Simulation summary

compound	symmetry	method	bulk modulus B0 [GPa]
Ba3 Hf1 O9 Pb1 Sn1	P3m1	DFT-PBEsol	146